tetragonal Sc$_4$PS$_4$ [I4/m, #87] by r2SCAN meta-GGA => plasma frequency 2.96 eV, r.m.s. Fermi speed 4.95 ×10⁵ m/s, ρ$_0$ × λ 28.4 ×10⁻¹⁶ Ω m², ω$_p$,min 2.89 eV, largest principal value of ω$_p$ 3.08 eV, product of resistivity and electron mean free path along the most favourable axis 26.8 ×10⁻¹⁶ Ω m²
orthorhombic AgF [Pmmn, #59] by r2SCAN meta-GGA => plasma frequency 0.76 eV, r.m.s. Fermi speed 2.03 ×10⁵ m/s, ρ$_0$ × λ 221 ×10⁻¹⁶ Ω m², ω$_p$,min 0.61 eV, largest principal value of ω$_p$ 0.87 eV, product of resistivity and electron mean free path along the most favourable axis 151 ×10⁻¹⁶ Ω m²
orthorhombic La$_7$In$_3$N$_2$ [Cmmm, #65] by r2SCAN meta-GGA => plasma frequency 2.70 eV, r.m.s. Fermi speed 3.32 ×10⁵ m/s, ρ$_0$ × λ 23.6 ×10⁻¹⁶ Ω m², ω$_p$,min 2.16 eV, largest principal value of ω$_p$ 3.10 eV, product of resistivity and electron mean free path along the most favourable axis 17.6 ×10⁻¹⁶ Ω m²
orthorhombic Y$_2$Co$_5$Si$_4$ [Fmmm, #69] by r2SCAN meta-GGA => plasma frequency 2.54 eV, r.m.s. Fermi speed 2.57 ×10⁵ m/s, ρ$_0$ × λ 21.2 ×10⁻¹⁶ Ω m², ω$_p$,min 2.18 eV, largest principal value of ω$_p$ 2.89 eV, product of resistivity and electron mean free path along the most favourable axis 18.0 ×10⁻¹⁶ Ω m²
monoclinic Ca$_2$Mg$_3$Ir$_2$Ga [Cm, #8] by r2SCAN meta-GGA => plasma frequency 3.53 eV, r.m.s. Fermi speed 4.46 ×10⁵ m/s, ρ$_0$ × λ 19.5 ×10⁻¹⁶ Ω m², ω$_p$,min 2.76 eV, largest principal value of ω$_p$ 4.05 eV, product of resistivity and electron mean free path along the most favourable axis 14.1 ×10⁻¹⁶ Ω m²
orthorhombic LaFe$_5$Al$_7$ [Imm2, #44] by r2SCAN meta-GGA => plasma frequency 3.41 eV, r.m.s. Fermi speed 3.64 ×10⁵ m/s, ρ$_0$ × λ 18.1 ×10⁻¹⁶ Ω m², ω$_p$,min 3.02 eV, largest principal value of ω$_p$ 3.89 eV, product of resistivity and electron mean free path along the most favourable axis 15.0 ×10⁻¹⁶ Ω m²
orthorhombic V$_3$W$_{13}$ [Amm2, #38] by r2SCAN meta-GGA => plasma frequency 6.12 eV, r.m.s. Fermi speed 7.74 ×10⁵ m/s, ρ$_0$ × λ 11.5 ×10⁻¹⁶ Ω m², ω$_p$,min 6.11 eV, largest principal value of ω$_p$ 6.13 eV, product of resistivity and electron mean free path along the most favourable axis 11.4 ×10⁻¹⁶ Ω m²
rhombohedral Sc$_2$SbSe [R$\bar{3}$m, #166] by r2SCAN meta-GGA => plasma frequency 4.08 eV, r.m.s. Fermi speed 5.42 ×10⁵ m/s, ρ$_0$ × λ 16.8 ×10⁻¹⁶ Ω m², ω$_p$,min 3.95 eV, largest principal value of ω$_p$ 4.14 eV, product of resistivity and electron mean free path along the most favourable axis 16.5 ×10⁻¹⁶ Ω m²